{"compound": "amorphous oxide of Ga and Zn in the atomic ratio 1:2", "system": "O atom (bonded to 1 Ga and 3 Zn; to 1 Ga and 2 Zn without the defect; 3.61 Å from the defect) at an O vacancy (charge +2; the missing O was bonded to 3 Zn; nearest metals Zn at 1.8 Å, Zn at 1.9 Å, Ga at 3.0 Å, Ga at 3.1 Å and Ga at 3.2 Å)", "method": "LAK on r²SCAN geometries", "remark": "such values missed their lab check; a learned potential made the glass; includes a lasting rearrangement of the glass", "¹⁷O QCC (C_Q) [MHz]": 3.43}
{"compound": "amorphous In-Ga oxide (In:Ga = 2:1)", "system": "O atom (bonded to 2 In and 1 Ga; 3.35 Å from the defect) at two interstitial H from a split H2 (charge 0; as one H on metal and a hydroxyl; the metals nearest to either H are In at 1.8 Å, Ga at 2.6 Å, In at 2.7 Å, In at 2.7 Å and In at 2.8 Å)", "method": "r2SCAN", "remark": "such values missed their lab check; a learned potential made the glass", "¹⁷O QCC (C_Q) [MHz]": 3.48, "quadrupolar asymmetry parameter ηQ": 0.30}
{"compound": "amorphous 5:1:6 indium-gallium-zinc oxide", "system": "O atom (bonded to 3 In and 1 Zn; 3.58 Å from the defect) at interstitial H (charge -1; as a hydroxyl; nearest metals Zn at 2.4 Å, In at 2.4 Å, Zn at 2.4 Å, In at 2.5 Å and Zn at 2.9 Å)", "method": "LAK on r²SCAN geometries", "remark": "such values missed their lab check; a learned potential made the glass; the structure isn't a minimum in HSE06; it may ionize in a larger cell; metals trap two of the electrons, and in HSE06 such forms are almost never as stable as charge +1", "¹⁷O QCC (C_Q) [MHz]": 1.72}
{"compound": "amorphous 1:3:6 indium-gallium-zinc oxide", "system": "O atom (bonded to 1 In, 1 Ga and 2 Zn; 3.78 Å from the defect) at an O vacancy (charge +2; the missing O was bonded to 4 Zn; nearest metals Zn at 2.1 Å, Zn at 2.6 Å, Zn at 2.8 Å, Zn at 2.9 Å and Ga at 3.5 Å)", "method": "HSE06 on r²SCAN geometries", "remark": "such values missed their lab check; a learned potential made the glass", "¹⁷O QCC (C_Q) [MHz]": -2.97}